## TlSnF3 (Pm-3m), at 1.5 GPa
SevenNet-l3i5 (machine-learned potential) results
volume: 20 Å³/atom

## TiTaAl6 (P4/mmm)
EAM (force field) results
volume: 17 Å³/atom

## CdZnTe2 (P3m1), +1.5% biaxial strain in the (0001) plane
DFT (PBEsol) results
calculated band gap: 0.7 eV

## K5 Rb1 S6 (Amm2, No. 38), under biaxial strain of -4.5% in the (100) plane
DFT (PBE) results
volume: 31 Å³/atom

## GeSiO4 (P63mc)
DFT-LDA results
remark: doubtful
hole mass (harmonic mean over directions): 1.805 m_e

## PbSn3O4, sheet
DFT-LDA results
remark: doubtful
ionization energy: 4.9 eV

## Ag2 Nb1 O6 Ta1 (R-3, No. 148), under uniaxial strain of +2% in the [0001] direction
HSE06@PBE results
calculated smallest direct gap: 3.433 eV

## N3 Nb1 Ti2 (Pmmn, No. 59)
DFT-LDA results
density of states within about 0.4 eV of the Fermi level: 0.441 states/eV per atom

## Al2 La1 O6 Y1 (R32, No. 155)
PBE0@PBE results
calculated band gap: 7.4 eV

## Hf1 O6 Pb1 Sr2 (Pmm2, No. 25)
r2SCAN meta-GGA results
calculated band gap: 1.4 eV

## B2 AlRu (Pm-3m, No. 221), under uniaxial strain of -2% in the [111] direction
DFT (PBEsol) results
density of states within about 0.2 eV of the Fermi level: 0.760 states/eV per atom
mean Fermi velocity: 5.750 10⁵ m/s
energy relative to the unstrained cell: 6.197 meV/atom
uniaxial stress, positive in tension: -7.609 GPa

## BaCr4O9 (P-6c2)
r2SCAN meta-GGA results
largest spin moment on one atom: 2.880 μB

## InAlN2 (P3m1), -2% biaxial strain in the (0001) plane
DFT (PBE) results
lattice constant a: 3.270 Å
lattice constant c: 5.566 Å
density: 5.471 g/cm³
mean distance to the nearest neighbour: 1.955 Å
shortest distance from N to its first shell of neighbours: 1.873 Å
longest distance from N to its first shell of neighbours: 2.196 Å

## C2 Si1 Ti1 (Cm, No. 8)
r2SCAN meta-GGA results
calculated band gap: 1.2 eV

## SnO (Pmn21)
rVV10 results
lowest optical phonon at the zone centre (negative if imaginary): 94.39 cm⁻¹

## Cd4 S1 Se2 Te1 (Pm, No. 6), under biaxial strain of -1% in the (001) plane
r2SCAN meta-GGA results
calculated smallest direct gap: 0.709 eV

## S3 Se1 Ti1 W1 (P3m1, No. 156)
PBE+D3(BJ) results
formation energy: -1.0 eV/atom

## S4 Ti1 V1, two-dimensional structure, at the lattice parameters of HfVS4
r2SCAN+rVV10 results
density of states within about 0.2 eV of the Fermi level: 0.306 states/eV per atom
spin polarisation near the Fermi level: 92.39 %
largest spin moment on one atom: 1.231 μB

## Br3 Cs2 Ge2 I3 (Cm, No. 8), under biaxial strain of -1.2% in the (001) plane
DFT-LDA results
hole mass (harmonic mean over directions): 0.057 m_e

## Eu1 Gd2 O3 (Imm2, No. 44)
MACE-MPA-0 (machine-learned potential) results
bulk modulus: 78 GPa

## NiPtGeSi (Pmn21)
revPBE results
volume: 15 Å³/atom

## C2 Ga1 In1 Mn6 (Fm-3m, No. 225), ferromagnetic order
DFT-LDA results
density of states within about 0.2 eV of the Fermi level: 0.816 states/eV per atom
spin polarisation near the Fermi level: -28.31 %
largest spin moment on one atom: 1.275 μB

## PbSi5Ge6 (P3m1), -1% uniaxial strain along [0001]
SevenNet-l3i5 (machine-learned potential) results
energy relative to the unstrained cell: 0.572 meV/atom
uniaxial stress, positive in tension: -0.770 GPa

## Si6C5Ge (Cm), +0.5% biaxial strain in the (001) plane
DFT (PBE) results
longest distance from C to its first shell of neighbours: 2.033 Å
strain normal to the (001) plane: -0.142 %